Relaxed structures from a DFT study of a Si dangling bond (backed by three O) near the interface of SiO2 on the polar faces of 4H-SiC

They can include metastable forms and reference structures, such as a clean host or a free molecule. Learned potentials proposed many of the starting structures, and made any amorphous part.

A reaction's end (C91H8O63Si120, charge +1, net moment 1 μB), relaxed in HSE06:
282
Lattice="11.0972 0 0 -0.4268 11.089 0 -0.8096 0.6209 25.9901" pbc="T T T"
C 4.056 4.635 0.508
C 3.166 7.626 0.631
C 7.963 1.049 0.734
C 4.932 1.635 0.653
C 0.965 5.299 0.722
C 6.154 6.864 0.707
C 8.272 9.033 0.707
C 10.85 0.115 0.774
C 1.885 2.383 0.767
C 10.011 3.052 0.797
C 7.029 3.891 0.784
C 9.184 6.067 0.804
C 0.182 8.292 0.81
C 5.303 9.819 0.786
C 2.316 10.563 0.766
Si 3.625 2.9 1.236
Si 2.75 5.856 1.173
Si 5.731 5.132 1.295
Si 4.873 8.089 1.333
Si 1.895 8.823 1.347
Si 7.031 10.33 1.273
Si 1.457 0.664 1.386
Si 6.591 2.177 1.355
Si 0.602 3.579 1.391
Si 8.734 4.32 1.394
Si -0.228 6.591 1.442
Si 7.849 7.327 1.351
Si 9.978 9.504 1.381
Si 4.031 11.046 1.365
Si 9.631 1.367 1.504
C 2.748 5.843 3.126
C 6.593 2.151 3.24
C 3.619 2.899 3.165
C 5.726 5.112 3.196
C 7.876 7.319 3.233
C 4.876 8.073 3.218
C 1.904 8.806 3.235
C 7.034 10.314 3.193
C 4.034 11.037 3.244
C 1.468 0.669 3.265
C 9.601 1.389 3.338
C 0.618 3.609 3.268
C 8.734 4.358 3.265
C -0.222 6.572 3.292
C 9.999 9.522 3.262
Si 5.306 3.389 3.843
Si 2.34 4.127 3.822
Si 4.446 6.343 3.823
Si 6.589 8.574 3.834
Si 6.168 0.43 3.863
Si 3.183 1.181 3.857
Si 0.209 1.896 3.924
Si 8.296 2.634 3.891
Si 10.443 4.845 3.893
Si 7.434 5.596 3.854
Si 1.497 7.075 3.852
Si 9.579 7.807 3.889
Si 3.605 9.309 3.866
Si 0.617 10.028 3.882
Si 8.723 10.752 3.9
C 5.312 3.38 5.742
C 2.344 4.125 5.732
C 7.441 5.596 5.744
C 4.453 6.343 5.725
C 1.494 7.073 5.745
C 6.59 8.566 5.732
C 6.17 0.416 5.753
C 3.184 1.172 5.759
C 0.201 1.897 5.796
C 8.296 2.631 5.77
C 10.443 4.849 5.769
C 9.585 7.807 5.769
C 3.608 9.304 5.758
C 0.622 10.029 5.774
C 8.724 10.754 5.779
Si 1.483 0.667 6.403
Si 9.58 1.394 6.385
Si 6.586 2.136 6.377
Si 3.614 2.891 6.386
Si 0.641 3.628 6.38
Si 8.728 4.36 6.371
Si 5.73 5.11 6.358
Si 2.764 5.842 6.381
Si -0.214 6.577 6.37
Si 7.865 7.327 6.36
Si 4.885 8.066 6.369
Si 1.909 8.797 6.389
Si 10.012 9.53 6.399
Si 7.016 10.276 6.395
Si 4.038 11.025 6.39
C 8.73 4.359 8.247
C 5.725 5.114 8.239
C -0.211 6.584 8.243
C 7.861 7.335 8.234
C 1.48 0.672 8.29
C 9.576 1.392 8.255
C 6.58 2.127 8.257
C 3.614 2.887 8.283
C 0.645 3.63 8.256
C 2.76 5.843 8.277
C 4.886 8.066 8.262
C 1.908 8.799 8.277
C 10.011 9.537 8.28
C 7.013 10.281 8.284
C 4.035 11.023 8.284
Si 10.042 3.105 8.85
Si 6.992 3.857 8.834
Si 9.165 6.116 8.823
Si 7.875 0.918 8.917
Si 4.883 1.651 8.942
Si 1.912 2.401 8.926
Si 4.035 4.608 8.918
Si 1.055 5.346 8.912
Si 6.165 6.831 8.888
Si 3.191 7.566 8.917
Si 0.201 8.301 8.902
Si 8.298 9.046 8.904
Si 5.309 9.784 8.923
Si 2.334 10.522 8.917
Si -0.662 11.266 8.909
C 10.054 3.093 10.708
C 6.981 3.848 10.681
C 9.162 6.123 10.667
C 7.878 0.924 10.822
C 1.908 2.412 10.826
C 4.038 4.61 10.82
C 1.052 5.344 10.816
C 6.165 6.832 10.78
C 3.193 7.569 10.818
C 0.194 8.296 10.787
C 8.295 9.047 10.793
C 5.308 9.785 10.822
C 2.327 10.526 10.8
C -0.669 11.277 10.795
C 4.879 1.652 10.865
Si 8.728 4.359 11.09
Si 1.47 0.679 11.41
Si 5.769 5.096 11.39
Si -0.26 6.564 11.399
Si 7.879 7.302 11.389
Si 1.895 8.802 11.421
Si 10.011 9.545 11.397
Si 7.017 10.283 11.443
Si 9.584 1.428 11.46
Si 6.603 2.167 11.454
Si 3.599 2.905 11.505
Si 0.602 3.625 11.462
Si 2.763 5.847 11.457
Si 4.899 8.063 11.468
Si 4.02 11.001 11.485
C 8.743 4.334 12.811
C 1.476 0.678 13.261
C 5.82 5.08 13.263
C -0.285 6.531 13.294
C 7.902 7.267 13.278
C 1.878 8.796 13.29
C 10.017 9.557 13.26
C 7.02 10.28 13.325
C 9.583 1.452 13.427
C 6.621 2.178 13.379
C 0.564 3.626 13.406
C 2.786 5.859 13.355
C 4.92 8.055 13.402
C 4.019 10.979 13.401
C 3.582 2.923 13.459
Si 10.193 4.793 13.845
Si 7.639 5.435 13.791
Si 9.595 7.814 13.846
Si 8.354 2.882 13.876
Si 4.556 6.298 13.923
Si 1.42 7.072 13.896
Si 0.617 10.047 13.885
Si 8.728 10.774 13.931
Si 6.168 0.43 13.97
Si 3.16 1.148 13.964
Si 0.225 1.873 13.995
Si 5.348 3.416 13.963
Si 2.244 4.199 14.045
Si 6.664 8.526 13.961
Si 3.554 9.214 14.038
C 8.718 4.408 15.129
H 1.258 7.143 15.342
O 4.798 6.161 15.545
O 9.539 7.943 15.472
O 0.668 10.216 15.524
O 6.06 0.446 15.581
O 2.95 1.027 15.589
O 0.428 1.659 15.649
O 5.515 3.633 15.587
O 6.994 8.559 15.586
O 3.322 8.935 15.648
O 8.736 10.51 15.556
O 1.982 4.489 15.654
Si 8.488 9.001 16.128
Si 1.527 0.544 16.221
H 8.7 4.449 16.214
Si 5.182 4.915 16.521
Si 6.217 0.751 17.149
H 10.399 1.78 17.098
Si 2.392 5.137 17.094
O 2.438 6.751 17.079
Si 3.07 8.246 17.114
O 7.449 1.774 17.32
O 3.871 4.569 17.393
O 4.884 1.465 17.743
O 6.263 5.278 17.654
O 8.751 8.944 17.692
O 4.526 8.19 17.793
O 1.22 11.493 17.818
O 6.061 10.405 17.859
O 10.013 1.549 17.951
O 2.07 9.098 18.057
O 1.5 4.59 18.325
Si 8.602 2.16 18.384
O 8.708 3.783 18.502
Si 5.57 9.071 18.64
O 8.941 6.481 18.706
Si 8.383 7.986 18.936
Si 1.471 10.319 18.937
O 6.773 8.073 19.038
Si 4.545 2.219 19.141
O 2.984 2.608 19.269
Si 5.871 5.039 19.251
O 5.473 3.488 19.412
Si 8.689 5.074 19.482
Si 1.88 3.711 19.648
H 4.821 5.939 19.72
O 0.061 10.021 19.652
O 8.167 1.466 19.779
O 4.858 9.559 19.989
O 7.215 5.229 20.131
O 0.527 3.007 20.187
O 2.505 10.657 20.156
O 4.951 1.165 20.285
O 9.042 8.594 20.264
O 9.781 4.851 20.642
Si 4.052 10.767 20.667
Si 10.085 9.691 20.812
O 2.433 4.658 20.871
Si 8.671 1.167 21.276
Si -0.517 3.598 21.287
O 9.242 10.978 21.309
O 9.54 2.461 21.736
O 1.057 6.7 21.761
O -0.241 9.018 22.069
O 7.349 0.938 22.207
Si 1.653 5.247 22.168
O 4.514 10.682 22.219
O 0.41 4.221 22.484
Si 0.197 7.639 22.755
Si 5.622 11.529 23.058
O 9.975 6.795 23.217
O 2.531 5.497 23.508
O 5.225 1.567 23.843
O 1.144 7.924 24.046
O 8.828 4.466 24.126
O 4.123 3.703 24.241
O 9.756 2.035 24.336
O 5.075 5.996 24.323
O 3.934 8.188 24.282
O 6.679 8.246 24.302
O 2.383 10.122 24.349
O 6.163 10.653 24.295
O -0.001 11.251 24.349
O 2.624 1.589 24.381
O 8.711 10.378 24.356
Si 9.592 5.879 24.479
Si 3.678 5.176 24.604
Si 4.08 2.205 24.753
Si 5.316 7.518 24.826
Si 2.437 8.566 24.767
Si 7.312 9.678 24.838
Si 1.499 11.327 24.911
Si 9.631 11.631 24.898
Si 8.795 3.124 25.061
O -0.101 5.675 25.309
O 7.445 2.145 25.355
O 8.56 6.767 25.372
H 0.992 3.012 25.663
H 6.25 4.498 25.679
H -0.647 8.866 25.706
H 4.465 10.451 25.683

A reaction's end (C91H8O63Si120, charge +1, net moment 1 μB), relaxed in HSE06:
282
Lattice="11.0972 0 0 -0.4268 11.089 0 -0.8096 0.6209 25.9901" pbc="T T T"
C 4.063 4.634 0.509
C 3.169 7.625 0.635
C 7.964 1.048 0.74
C 4.938 1.633 0.653
C 0.972 5.3 0.729
C 6.157 6.864 0.712
C 8.277 9.031 0.715
C 10.852 0.115 0.775
C 1.889 2.382 0.769
C 10.015 3.052 0.797
C 7.033 3.891 0.788
C 9.186 6.068 0.811
C 0.184 8.291 0.813
C 5.306 9.817 0.789
C 2.319 10.562 0.767
Si 3.629 2.897 1.24
Si 2.753 5.852 1.177
Si 5.739 5.131 1.303
Si 4.877 8.087 1.341
Si 7.035 10.328 1.28
Si 1.461 0.663 1.39
Si 6.599 2.177 1.361
Si 0.608 3.579 1.394
Si 8.738 4.321 1.399
Si -0.224 6.585 1.443
Si 7.856 7.322 1.358
Si 1.896 8.82 1.352
Si 9.984 9.501 1.388
Si 4.036 11.043 1.37
Si 9.634 1.366 1.507
C 2.751 5.844 3.128
C 6.594 2.153 3.244
C 3.621 2.899 3.166
C 5.727 5.113 3.201
C 7.876 7.32 3.239
C 4.877 8.074 3.222
C 1.905 8.807 3.238
C 7.034 10.314 3.197
C 4.035 11.038 3.247
C 1.469 0.669 3.267
C 9.601 1.389 3.34
C 0.619 3.61 3.269
C 8.735 4.358 3.269
C -0.222 6.573 3.295
C 10 9.523 3.266
Si 5.309 3.389 3.846
Si 2.341 4.127 3.823
Si 4.447 6.343 3.825
Si 6.591 8.573 3.837
Si 6.17 0.43 3.865
Si 3.185 1.18 3.859
Si 0.21 1.897 3.924
Si 8.298 2.634 3.894
Si 10.444 4.845 3.895
Si 7.437 5.596 3.857
Si 1.497 7.073 3.852
Si 9.581 7.806 3.891
Si 3.606 9.309 3.868
Si 0.618 10.027 3.883
Si 8.725 10.752 3.902
C 5.311 3.383 5.746
C 2.342 4.128 5.734
C 7.44 5.598 5.748
C 4.451 6.346 5.729
C 1.492 7.075 5.748
C 6.588 8.568 5.736
C 6.168 0.419 5.756
C 3.182 1.175 5.761
C 0.199 1.899 5.797
C 8.295 2.634 5.773
C 10.441 4.851 5.773
C 9.583 7.809 5.772
C 3.606 9.306 5.761
C 0.62 10.031 5.777
C 8.722 10.756 5.782
Si 1.48 0.67 6.401
Si 9.577 1.397 6.384
Si 6.583 2.14 6.375
Si 3.611 2.895 6.384
Si 0.639 3.631 6.378
Si 8.725 4.363 6.371
Si 5.727 5.114 6.357
Si 2.761 5.846 6.379
Si -0.218 6.581 6.368
Si 7.862 7.33 6.36
Si 4.883 8.069 6.368
Si 1.906 8.8 6.387
Si 10.008 9.534 6.397
Si 7.013 10.28 6.394
Si 4.035 11.029 6.388
C 5.723 5.116 8.242
C -0.215 6.587 8.245
C 7.858 7.338 8.237
C 1.476 0.674 8.292
C 9.573 1.394 8.257
C 6.577 2.131 8.26
C 3.61 2.89 8.285
C 0.641 3.632 8.257
C 8.727 4.361 8.251
C 2.756 5.846 8.279
C 4.883 8.069 8.265
C 1.904 8.802 8.279
C 10.008 9.54 8.283
C 7.011 10.284 8.287
C 4.031 11.025 8.287
Si 10.036 3.109 8.843
Si 6.987 3.862 8.831
Si 9.159 6.12 8.819
Si 7.871 0.922 8.912
Si 4.879 1.657 8.934
Si 1.906 2.405 8.918
Si 4.031 4.613 8.911
Si 1.049 5.35 8.903
Si 6.16 6.836 8.883
Si 3.185 7.571 8.909
Si 0.195 8.306 8.896
Si 8.293 9.051 8.899
Si 5.305 9.789 8.917
Si 2.328 10.528 8.911
Si -0.667 11.271 8.904
C 10.045 3.097 10.706
C 6.976 3.853 10.686
C 9.157 6.125 10.669
C 7.872 0.927 10.826
C 1.902 2.414 10.828
C 4.033 4.615 10.822
C 1.045 5.346 10.814
C 6.16 6.834 10.785
C 3.187 7.574 10.818
C 0.189 8.301 10.79
C 8.291 9.051 10.796
C 5.304 9.789 10.825
C 2.322 10.53 10.803
C -0.673 11.28 10.8
C 4.874 1.656 10.867
Si 8.726 4.359 11.083
Si 1.466 0.68 11.404
Si 9.582 1.429 11.448
Si 6.6 2.169 11.443
Si 0.594 3.624 11.441
Si 5.766 5.098 11.383
Si 2.756 5.85 11.436
Si -0.264 6.566 11.386
Si 7.878 7.305 11.378
Si 1.891 8.806 11.411
Si 10.009 9.548 11.391
Si 7.015 10.284 11.434
Si 3.594 2.907 11.487
Si 4.895 8.065 11.454
Si 4.016 11.005 11.471
C 8.729 4.341 12.809
C 1.47 0.684 13.268
C 5.808 5.087 13.28
C 2.771 5.866 13.347
C -0.292 6.535 13.29
C 7.896 7.273 13.275
C 1.874 8.805 13.292
C 10.012 9.563 13.266
C 7.013 10.283 13.328
C 9.575 1.455 13.432
C 6.614 2.182 13.383
C 0.55 3.627 13.398
C 4.911 8.058 13.405
C 4.013 10.99 13.399
C 3.572 2.931 13.464
Si 10.185 4.798 13.831
Si 7.637 5.445 13.782
Si 9.59 7.818 13.838
Si 8.351 2.885 13.868
Si 5.339 3.413 13.945
Si 4.535 6.305 13.9
Si 1.41 7.082 13.876
Si 0.612 10.053 13.884
Si 8.722 10.776 13.928
Si 6.163 0.431 13.958
Si 3.153 1.153 13.96
Si 0.215 1.875 13.99
Si 2.226 4.204 14
Si 6.66 8.527 13.951
Si 3.553 9.229 14.019
C 8.714 4.413 15.127
H 1.253 7.154 15.326
O 9.536 7.94 15.471
O 0.678 10.222 15.534
O 6.042 0.448 15.58
O 2.952 1.055 15.599
O 5.491 3.616 15.606
O 1.934 4.521 15.634
O 4.726 6.151 15.56
O 6.984 8.546 15.585
O 3.341 8.974 15.65
O 8.722 10.507 15.562
O 0.423 1.666 15.657
Si 8.479 8.993 16.118
Si 1.529 0.554 16.217
H 8.705 4.453 16.212
Si 5.231 4.934 16.47
Si 2.259 5.233 17.027
Si 6.275 0.705 17.135
H 10.404 1.742 17.092
O 2.455 6.801 17.086
Si 3.091 8.309 17.107
O 7.479 1.759 17.299
O 3.803 4.574 17.343
O 6.224 5.3 17.666
O 8.737 8.927 17.688
O 1.663 0.428 17.826
O 4.953 1.372 17.835
O 4.534 8.202 17.809
O 6.154 10.362 17.825
H 3.662 3.744 17.884
O 10.041 1.558 17.969
O 2.083 9.122 18.063
O 1.487 4.644 18.309
Si 8.616 2.147 18.379
O 8.694 3.774 18.485
Si 5.603 9.074 18.638
O 8.952 6.463 18.689
Si 8.391 7.97 18.932
Si 1.466 10.334 18.941
O 3.112 2.803 19.051
O 6.774 8.046 19.066
Si 4.633 2.178 19.194
Si 5.926 5.04 19.294
O 5.569 3.459 19.362
Si 8.743 5.056 19.469
Si 1.905 3.761 19.629
O 0.058 10.021 19.646
O 8.157 1.462 19.772
O 4.885 9.65 19.947
O 0.618 2.963 20.164
O 7.276 5.217 20.157
O 2.498 10.659 20.172
O 9.064 8.558 20.256
O 4.836 1.229 20.441
O 9.871 4.806 20.584
Si 4.033 10.762 20.719
O 2.474 4.676 20.846
Si 10.092 9.666 20.814
Si 8.674 1.144 21.27
Si -0.454 3.551 21.267
O 9.227 10.945 21.288
O 9.591 2.423 21.689
O 1.06 6.678 21.753
O -0.225 8.996 22.059
O 7.347 0.935 22.191
Si 1.684 5.244 22.173
O 4.544 10.63 22.242
O 0.471 4.175 22.453
Si 0.206 7.619 22.765
Si 5.636 11.52 23.079
O 9.984 6.772 23.211
O 2.563 5.491 23.496
O 5.216 1.564 23.819
O 1.163 7.905 24.038
O 8.842 4.457 24.116
O 4.132 3.698 24.235
O 9.742 2.026 24.323
O 5.086 5.998 24.321
O 3.938 8.187 24.283
O 6.676 8.256 24.298
O 2.372 10.114 24.341
O 6.188 10.667 24.313
O 0.002 11.263 24.343
O 2.634 1.581 24.375
O 8.723 10.37 24.354
Si 9.593 5.873 24.493
Si 3.697 5.172 24.621
Si 4.086 2.202 24.761
Si 5.321 7.52 24.838
Si 2.444 8.563 24.779
Si 7.327 9.673 24.856
Si 1.5 11.325 24.918
Si 9.634 11.63 24.905
Si 8.795 3.121 25.067
O -0.094 5.672 25.307
O 7.439 2.151 25.354
O 8.553 6.76 25.367
H 0.996 3.01 25.665
H 6.255 4.499 25.685
H -0.647 8.868 25.709
H 4.465 10.448 25.687
